First-principles data

| Formula | Case | Method | Remark | Result |
|---|---|---|---|---|
| amorphous MoO3 with 4.1 × 10¹⁴ OH/cm² (model of Mo native oxide) | reaction Mo(PhEt)2 → C16H19Mo* + H* (by C-H scission; Mo(PhEt)2 = bis(ethylbenzene)molybdenum), 1.46 nm² cell | r2SCAN+rVV10 | one patch of a glass that a learned potential made | H–O separation at the saddle point for the bond that forms 1.00 Å; C–Mo separation at the saddle point for the bond that forms 2.99 Å; dTS(C–H) of the bond cleaved in the reaction 1.96 Å; lower bound on the saddle-point imaginary frequency 222 1/cm |
| amorphous Si3N4 with 4.3 NH2 and 4.3 NH per nm², carrying the product of N-H* + MoO2(acac)2 → N-MoO2(acac)* + Hacac | H2 adsorbed, 2.33 nm² cell, gas at 10 Pa | transition-state theory on ωB97M-V//r2SCAN+rVV10 | not checked against measurements; one patch of a glass that a learned potential made; the precursor's own reaction is doubtful; the reference surface relaxed to a lower form; the slab has a lower form | base-10 logarithm of the equilibrium fractional coverage of the intact adsorbate at 250 °C, without reactions -7.3 |
| GaN(0001) with θ(OH) = 0.75 and θ(H2O) = 0.25 per top-layer Ga atom | bis(ethylcyclopentadienyl)ruthenium adsorbed, 1.05 nm² cell | transition-state theory on rev-vdW-DF2//r2SCAN+rVV10 | not checked against measurements; the polar slab has an unscreened field; the slab has a lower form | Arrhenius activation energy Ea,des for desorption of the intact molecule, T = 250 °C 0.56 eV; 150 °C rate constant for desorption as the intact molecule, as log10(k/s⁻¹) 10.9; 250 °C rate constant for desorption as the intact molecule, as log10(k/s⁻¹) 12.2; 350 °C rate constant for desorption as the intact molecule, as log10(k/s⁻¹) 13.0 |
| a-SiO2 with an OH site density of 4.1 sites/nm² | RuO4 adsorbed on a full inhibitor layer of (dimethylamino)dimethyl(octyl)silane (bound by SiMe2(nOct)(NMe2) + H* → SiC10H23* + C2H7N; 2.8 per nm²), 1.45 nm² cell | r2SCAN+rVV10 | one patch of a glass that a learned potential made; the slab has a lower form | minimum O(molecule)–H(inhibitor) distance 2.44 Å; z(Ru, precursor) − z(top heavy atom, undisturbed layer) -3.9 Å; net molecular charge in the adsorbed state (Bader partitioning) -0.09 e |